| crystal | space group | system | method | ¹³C isotropic hyperfine parameter a_iso [MHz] | ¹³C anisotropic hyperfine parameter b (A∥ = a + 2b) [MHz] | integrated spin magnetization in the atom's Voronoi volume [electrons] |
|---|---|---|---|---|---|---|
| 4H-SiC | P63mc | B on C's site next to Si on C's site, 4H polytype, charge 0, spin 1/2, on the quasi-cubic site of C and the quasi-cubic site of C, about C1 symmetry, nucleus: C with 4 Si at 1.88 to 1.90 Å, 6.15 Å from the atom with the most spin | PBEsol on HSE06 geometries | 11.0 | 4.08 | 0.041 |